Computed values

Within HSE06 hybrid DFT, F on O's site next to a vacancy of Y in cubic Y2O3 (Ia-3) (charge -1, spin 1/2, on the Y site with 6 O at a mean 2.28 Å, about C1 symmetry, nucleus: Y with 6 O at 2.23 to 2.32 Å, 2.3 Å from the atom with the most spin) (remark: this charge is never the stable one; the isotropic part lacks core polarization) is found to have a ⁸⁹Y Fermi contact coupling a_iso of 6.54 MHz and an anisotropic ⁸⁹Y hyperfine parameter b (A∥ = a + 2b) of -0.45 MHz.